- orthorhombic NbSn2 in Fddd, (111)-oriented surface: DFT (r2SCAN) specific surface energy 1.18 J m⁻²
- hexagonal ReIr in P-6m2, (10-11)-oriented surface: DFT (r2SCAN) specific surface energy 3.45 J m⁻²